DFT-LDA predicts that a nanosheet of trigonal WSSe [P-3m1] (2 layers) has a conduction band minimum below the vacuum level of 3.68 eV.

PBE+D3 gives zinc-blende AlP(110) surface (11.7 Å film) a conduction band minimum below the vacuum level of 4.44 eV.

RPBE gives a (001) slab of baddeleyite (ZrO2) (10.4 Å film) a conduction band minimum below the vacuum level of 3.20 eV. Experiment gives ZrO2 (phase not stated) an electron affinity of 2.5 eV.

r2SCAN meta-GGA gives the (10-10) surface of Hg3Zn2CdS3Se3 [P31m] (6.2 Å film) a conduction band minimum below the vacuum level of 4.12 eV.

HSEsol gives the (100) surface of RbCuTe [P4/nmm] (4.7 Å film) a conduction band minimum below the vacuum level of 1.71 eV.

r2SCAN meta-GGA predicts that the (010) surface of In3PAsSb [Cm] (8.7 Å film) has a conduction band minimum below the vacuum level of 3.83 eV.

DFT (PBE) gives theta-Al2O3(110) surface (5.7 Å film) a conduction band minimum below the vacuum level of 3.29 eV. Experiment gives Al2O3 (phase not stated) an electron affinity of 1.92 eV.

PW91 gives tetragonal ordered PbS0.5Se0.5(110) surface [P4/mmm] (9.0 Å film) a conduction band minimum below the vacuum level of 3.72 eV.